MgPbSnSe3(11-20) (P3m1) (thickness t = 6.2 Å) was studied in PBEsol, where its theoretical min. direct gap equals 0.429 eV.
CaScNi2Al4(010) (Amm2) (thickness t = 8.0 Å) was studied in r2SCAN, where its γ_surf equals 1.6 J m-2.
Within HSE06, YNiGe2(100) (Cmcm) (thickness t = 10.1 Å) is found to have an average DOS within approximately ±0.2 eV of the Fermi level of 0.427 states/eV per atom.
Within HSEsol, a neutral Bi interstitial (Bi(i)) in Ca2Zn2Bi3 (P-1) (calculated in a cell of 28 atoms) is found to have an average DOS within approximately ±0.4 eV of the Fermi level of 0.185 states/eV per atom.
Within HSE06, a Ru atom occupying an Y lattice site (Ru(Y)) (site 1 of 2) in bixbyite yttrium oxide (site fraction 1/16) (remark: doubtful: it includes the strain energy of another functional's geometry) is found to have a substitution energy of 7.9 eV.
Within HSE06, a neutral Sn-on-Au antisite defect (Sn(Au)) (11-fold site) in Ca2Au3Sn2 (C2/m) (calculated in a cell of 42 atoms) is found to have an average DOS within approximately ±0.4 eV of the Fermi level of 0.244 states/eV per atom.
Within rev-vdW-DF2, ordered LaIn0.5Ga0.5(110) (Fm-3m) (thickness t = 10.8 Å) is found to have a work function φ of 3.1 eV.
WPd5Pt3 (Imm2) was studied in PBEsol, where its average DOS within approximately ±0.4 eV of the Fermi level equals 0.827 states/eV per atom and its mixing energy relative to WPt8 and WPd8 in the I4/mmm structure equals -25.81 meV atom⁻¹.